First-principles data

Ga6N2PAs3 (P1), O substituting for N (site 2 of 2), 1 in 4 | HSE06 | density of states within about 0.4 eV of the Fermi energy: 0.095 states/eV per atom
hafnium tantalum carbide HfTa5C6 (P4/mmm), neutral Hf-on-Ta antisite defect (Hf_Ta) (site 2 of 3), 48-atom cell, chemical potentials of the pure elements | PBEsol (remark: doubtful) | formation energy: -0.8 eV
iron silicide Fe5Si (P2/m) | v2-sregTM | density of states within about 0.4 eV of the Fermi energy: 0.783 states/eV per atom | spin polarization P close to the Fermi level: 11.84 % | maximum local spin moment: 2.250 μ_B
lanthanum polonide (Fm-3m) | r²SCAN+rVV10+SOC | volume per atom: 36 Å^3/atom